First-principles data

Formula	Symmetry	Case	measured	Functional	Remark	Result
InAl₄Sb₅	Cm	neutral vacancy on the Al sublattice (site 1 of 4), 30-atom supercell	-	PBE	-	maximum atom-resolved spin moment 0.091 μ_B
HfZrN₂	P1̄	Sc at the Zr position, 1 out of 8	-	PBE	-	energy of substitution -0.7 eV
Y₄O₃S₃	Pm	-	-	r²SCAN	doubtful: it includes the strain energy of another functional's geometry	E_form -3.1 eV atom⁻¹
Cd₃In	R3̄m	-	-	MACE-MPA-0 (machine-learned potential)	doubtful: it relaxed to a cell whose proportions differ from the given one's by over 8%	lowest Γ-point phonon frequency excluding acoustic modes (imaginary reported as negative) 25.18 cm^-1
2H-AlP	-	(101̄0) facet, 10.0 Å thick	-	PBE+D3	-	surface energy γ 1.0 J/m^2
Ta₃NbN₄	C2	-	-	PET-OMAD-S (machine-learned potential)	-	transverse elastic wave velocity in the polycrystal 3.810 km s⁻¹; θ_D from elastic constants 571.4 K
W3MoTe8	Pm	As substituting for Te (site 8 of 8), 1 in 16	-	LDA	-	DOS near E_F (about ±0.4 eV) 0.313 states/eV per atom
orthorhombic CaCl₂	Pnnm	(0 1 0) facet, 9.7 Å thick	-	r²SCAN	-	surface energy γ 0.3 J/m^2
Sc₃Ga₂B₄Al₃N₁₂	P3	-	-	PBEsol	-	harmonic average of the effective mass of holes over crystal directions 1.177 m₀; highest phonon frequency at q = 0 for the cell used in the calculation 1023 cm^-1
SnGeSi₂O₈	Cmm2	neutral vacancy on the Si sublattice (site 1 of 2), 24-atom supercell	-	r²SCAN	-	net spin magnetisation per cell 3.998 μ_B; maximum atom-resolved spin moment 0.581 μ_B
NbMoAl10	R-3	Zn substituting for Al (next to 9 Al and 3 Nb), 10% Zn	-	LDA	-	DOS near E_F (about ±0.4 eV) 0.398 states/eV per atom
Cs₂RbI₃	I4/mmm	(1 1 0) facet, 3.8 Å thick	-	HSE06@PBE	-	calculated smallest valence-to-conduction band gap at the same k-point 4.718 eV
C49 HfSi₂	-	-	-	TPSS	-	DOS near E_F (about ±0.4 eV) 0.276 states/eV per atom
NbWSe₄	P6̄m2	neutral vacancy on the W sublattice, 24-atom supercell	-	rVV10	-	average displacement of first-nearest-neighbor atoms away from the defect site 0.028 Å; largest host-atom relaxation distance 0.094 Å
BN	I4̄m2	C at the N position, -2% (001) epitaxial strain, dopant fraction 1/16	undoped BN (adamantine): band gap 6.5 eV (300 K)	PBE0	-	calculated max. energy gap near E_F 4.836 eV; calculated occupied-unoccupied gap 0.000 eV
zinc-blende InSb	F4̄3m	(1 1 0) facet, 4.6 Å thick	electron affinity 4.59 eV (single crystal, (110) face, photoelectric threshold minus gap)	LDA	-	conduction band minimum below the vacuum level 4.0 eV
La₂O₃	P3̄m1	(0001) facet, 5.9 Å thick	-	LDA	-	average nearest-neighbor distance 2.390 Å; slab thickness d between the centres of the outermost atoms 4.066 Å; smallest interatomic separation 2.320 Å
RuPt	P6̄m2	(112̄0) facet, 8.2 Å thick	-	PBEsol	-	surface energy γ 2.7 J/m^2
MnS₂	Pa3̄	(0 0 1) facet, 5.5 Å thick	-	LDA	doubtful	DOS near E_F (about ±0.2 eV) 0.245 states/eV per atom; degree of spin polarisation around E_F -89.14 %
CoNi₂Si₆	I4/mmm	-	-	PET-OMat-S (machine-learned potential)	-	E_form -0.4 eV atom⁻¹
Ni₂Cu₅	C2/m	(1 0 0) facet, 8.2 Å thick	-	r²SCAN	-	vacuum work function 4.6 eV
L10 FePd	P4/mmm	(1 1 0) facet, 9.4 Å thick	-	r²SCAN	doubtful: it includes the strain energy of another functional's geometry	surface energy γ 1.9 J/m^2
CdHgS₂	R3m	(112̄0) facet, 8.3 Å thick	-	HSE06@PBE	-	calculated energy gap 2.0 eV
InBiSb₄Se₆Te₃	-	sheet	-	PBE	doubtful: it includes the strain energy of another functional's geometry	mixing energy relative to isostructural Bi₂Sb₄Se₆Te₃ and In₂Sb₄Se₆Te₃ sheets 1.908 meV/atom